{"formula": "the insertion of SnF2 into H3Si-F", "xc": "CCSD(T) (PySCF, jul-cc-pV(D+d)Z)", "well depth of the reactant complex [kJ mol⁻¹]": 41.14}
{"formula": "AlCl + H₃SiH₂Si–Br insertion reaction", "xc": "r2SCAN (PySCF)", "well depth of the reactant complex [kJ mol⁻¹]": 11.41}
{"formula": "insertion reaction of CF(OH) with the H₃CH₂Si–NH₂ σ bond", "xc": "CCSD(T) at the basis limit", "well depth of the reactant complex [kJ mol⁻¹]": -58.76, "barrier to insertion [kJ mol⁻¹]": 54.24, "energy change of the reaction [kJ mol⁻¹]": -124.00}
{"formula": "insertion reaction of AlH with the H₃SiH₂Si–NH₂ σ bond", "xc": "CCSD(T) at the basis limit", "well depth of the reactant complex [kJ mol⁻¹]": 49.16, "barrier to insertion [kJ mol⁻¹]": 8.22, "energy change of the reaction [kJ mol⁻¹]": -183.54}
{"formula": "insertion reaction of InH with the H₃Si–OH σ bond", "xc": "CCSD(T) at the basis limit", "well depth of the reactant complex [kJ mol⁻¹]": 19.91, "barrier to insertion [kJ mol⁻¹]": 101.60, "energy change of the reaction [kJ mol⁻¹]": 20.91}
{"formula": "the insertion of SiH2 into H3Si-OH", "xc": "CCSD(T) at the basis limit", "well depth of the reactant complex [kJ mol⁻¹]": 58.63, "barrier to insertion [kJ mol⁻¹]": -28.52, "energy change of the reaction [kJ mol⁻¹]": -215.49}
{"formula": "the insertion of SiF2 into H3Si-F", "xc": "CCSD(T) at the basis limit", "well depth of the reactant complex [kJ mol⁻¹]": 12.95, "barrier to insertion [kJ mol⁻¹]": 61.26, "energy change of the reaction [kJ mol⁻¹]": -157.75}
{"formula": "the insertion of AlH into H3Si-NH2", "xc": "CCSD(T) at the basis limit", "well depth of the reactant complex [kJ mol⁻¹]": 36.23, "barrier to insertion [kJ mol⁻¹]": 28.93, "energy change of the reaction [kJ mol⁻¹]": -169.51}
{"formula": "CF₂ + H₃Si–Cl insertion reaction", "xc": "CCSD(T) at the basis limit", "well depth of the reactant complex [kJ mol⁻¹]": 5.12, "barrier to insertion [kJ mol⁻¹]": 54.08, "energy change of the reaction [kJ mol⁻¹]": -87.15}
{"formula": "insertion reaction of Si(OH)(NH₂) with the H₃Si–PH₂ σ bond", "xc": "CCSD(T) (Psi4, basis: def2-TZVPD)", "well depth of the reactant complex [kJ mol⁻¹]": 8.04}
{"formula": "the insertion of AlH into FH2Si-NH2", "xc": "CCSD(T) at the basis limit", "well depth of the reactant complex [kJ mol⁻¹]": 45.07, "barrier to insertion [kJ mol⁻¹]": 35.98, "energy change of the reaction [kJ mol⁻¹]": -125.35}
{"formula": "insertion reaction of SiH(NH₂) with the H₃Si–PH₂ σ bond", "xc": "CCSD(T) at the basis limit", "well depth of the reactant complex [kJ mol⁻¹]": 14.91, "barrier to insertion [kJ mol⁻¹]": 44.65, "energy change of the reaction [kJ mol⁻¹]": -151.45}
{"formula": "insertion reaction of GaH with the H₃Si–OH σ bond", "xc": "CCSD(T) at the basis limit", "well depth of the reactant complex [kJ mol⁻¹]": 20.10, "barrier to insertion [kJ mol⁻¹]": 64.95, "energy change of the reaction [kJ mol⁻¹]": -56.93}
{"formula": "SiHCl + Cl₂HSi–Cl insertion reaction", "xc": "CCSD(T) at the basis limit", "well depth of the reactant complex [kJ mol⁻¹]": 16.44, "barrier to insertion [kJ mol⁻¹]": 13.31, "energy change of the reaction [kJ mol⁻¹]": -179.72}
{"formula": "insertion reaction of Al(CH₃) with the H₃Si–NH₂ σ bond", "xc": "CCSD(T) at the basis limit", "well depth of the reactant complex [kJ mol⁻¹]": 28.64, "barrier to insertion [kJ mol⁻¹]": 32.81, "energy change of the reaction [kJ mol⁻¹]": -164.56}
{"formula": "the insertion of AlCl into H3Si-NH2", "xc": "CCSD(T) at the basis limit", "well depth of the reactant complex [kJ mol⁻¹]": 32.84, "barrier to insertion [kJ mol⁻¹]": 62.34, "energy change of the reaction [kJ mol⁻¹]": -118.51}